Within r2SCAN meta-GGA, Sn2Al2S5 (space group Pna21) is found to have a hole mass (along c) of 0.33 m_e, a hole mass (along a) of 2.0 m_e and a hole mass (along b) of 2.2 m_e. Within r2SCAN meta-GGA, YbRbP4O12 (space group P21/c) is found to have a hole mass (along b) of 38 m_e. MgNaHSe (space group R-3m) was studied in r2SCAN meta-GGA, where its hole mass (in the ab plane) equals 4.2 m_e and its hole mass (along c) equals 0.42 m_e. WMnBaO6 (space group P312) was studied in r2SCAN+U, where its hole mass (in the ab plane) equals 2.6 m_e and its hole mass (along c) equals 4.7 m_e. Within r2SCAN+U, Ni2ZnO4 (space group I41/a) is found to have a hole mass (in the ab plane) of 1.8 m_e and a hole mass (along c) of 1.7 m_e. CuY2O4 (space group Cmce) was studied in r2SCAN meta-GGA, where its hole mass (along c) equals 0.46 m_e and its hole mass (along b) equals 0.50 m_e. SnIn2MnO6 (space group R-3) was studied in r2SCAN+U, where its hole mass (in the ab plane) equals 9.0 m_e and its hole mass (along c) equals 43 m_e. Ag2RbAsSe4 (space group I222) was studied in r2SCAN+rVV10, where its hole mass (along b) equals 0.34 m_e, its hole mass (along a) equals 0.36 m_e and its hole mass (along c) equals 0.56 m_e.